Calculated properties

At the DD-PBE0 on HSE06 geometries level, the complex formed by a vacant boron site and boron-site beryllium in hexagonal boron nitride (at the measured lattice, charge -1, spin 1/2, about C1 symmetry, nucleus: B with 3 N at 1.39 to 1.44 Å, 1.41 Å from the atom with the most spin) shows a ¹¹B isotropic HFCC of -12.3 MHz, a b(¹¹B) (A∥ = a + 2b) of 5.85 MHz, an e²qQ/h for ¹¹B of 3.70 MHz and a Voronoi atomic spin population ρ of 0.004 electrons.